First-principles data

RPBE gives silicon substituted on an Mo site at the coincidence interface of tetragonal MoSi₂(110) with ruthenium(0001) (one antisite per 1.24 nm² of interface, 7:19 surface-cell match, rotation angle 4.2°, Ru under 1.6% and 1.3% in-plane strain) (remark: the same calculation in r2SCAN missed its lab check; an idealized interface, with no sites tried inside the Ru; a lower structure may exist; a lower, rearranged form isn't counted; the conductor would break within itself first) a change in work of separation per antisite atom after Rice and Wang, antisite on the Ru fracture surface, negative if embrittling of -1.34 eV.